First-principles data

TiAgSi$_{2}$ in P4/nmm was studied in PET-OMat-S (machine-learned potential), where its elastic constant C44 equals 69.10 GPa, its Poisson's ratio (Hill average) equals 0.282, its longitudinal speed of sound in a polycrystal equals 5.913 km/s, its transverse speed of sound in a polycrystal equals 3.259 km/s and its elastic Debye temperature equals 434.3 K. Within SevenNet-0 (machine-learned potential), Zr$_{3}$IrCoNiAl$_{3}$ in P$\bar{6}$ is found to have an elastic constant C44 of 32.23 GPa, a Poisson's ratio (Hill average) of 0.439, a longitudinal speed of sound in a polycrystal of 4.537 km/s, a transverse speed of sound in a polycrystal of 1.500 km/s and an elastic Debye temperature of 199.2 K. Sc2TlSe in R3m was studied in PET-MAD-S 1.6 (machine-learned potential), where its elastic constant C44 equals 44.69 GPa, its Poisson's ratio (Hill average) equals 0.281, its longitudinal speed of sound in a polycrystal equals 4.192 km/s, its transverse speed of sound in a polycrystal equals 2.312 km/s and its elastic Debye temperature equals 271.1 K. Within r2SCAN+rVV10, As$_{4}$SeS$_{2}$ in R$\bar{3}$m is found to have an elastic constant C44 of 24.09 GPa and a Poisson's ratio (Hill average) of 0.252.